DFT results

crystal  symmetry  method  formation energy [eV per atom]
MnZn2Ga2P4  Cm  r2SCAN+rVV10  -0.37
NiPtS2  P4_2/mmc  r2SCAN+rVV10  -0.42
Cu2Ru2O5  Pna2_1  r2SCAN  -0.80
Sb2Po2Te  R-3m  r2SCAN+D4  -0.08
Sr3SnOS4  I-43m  r2SCAN  -1.99
Co3Cu5  R-3m  r2SCAN  0.10
Mn2InC  R-3m  r2SCAN  -0.04
OsSb2O7  P2_1/c  r2SCAN+rVV10  -1.37
Cr2Mn2Al  R-3m  r2SCAN  -0.14
InGaO2  Pbca  r2SCAN  -1.51
FeCr2O6  P4_2/mnm  r2SCAN+U  -1.77
Fe3Zn3As4  Pmm2  r2SCAN+rVV10  -0.07